DFT-PBEsol gives Mg24Zn7TiS32 (magnesium zinc titanium sulfide) [Pm-3m] a bulk modulus K of 81 GPa. r2SCAN+U predicts that a (10-10)-oriented surface of Ca10V6O25 (calcium vanadium oxide) [P-6] has a surface energy per unit area of 0.72 J/m2. the study of adsorption in HSE06 (starting from r2SCAN's structures) predicts that the (01-12) surface of KBa2Ta2VO9 [P-3m1] (slab: large) has an adsorption energy E_ads of CO calculated with the HSE06 hybrid functional of -0.39 eV. r2SCAN+U+rVV10 predicts that α-V2CoO6(111) surface [C2/m] has a surface energy per unit area of 0.96 J/m2.